{"formula": "GaN", "sg": "P6_3mc, #186", "case": "B4 structure, stretched in the [0001] direction, other stresses relaxed to a constant 2 GPa hydrostatic tension, stress and strain as increments from the hydrostatic state", "xc": "HSE06 on r²SCAN geometries", "remark": "on a coarse k-mesh that may miss the band edges", "band gap (at r2SCAN's highest stress) [eV]": 1.70}